DFT results

1. La2Rh4ZnGe3 [P-4m2], Va_La (q = 0) center, 30-atom cell, from the pure elements: BEEF-vdW (remark: doubtful: it includes the strain energy of another functional's geometry) defect formation energy 3.76 eV
2. ZnSiO3 [R3c]: DFT-LDA calculated band gap 3.96 eV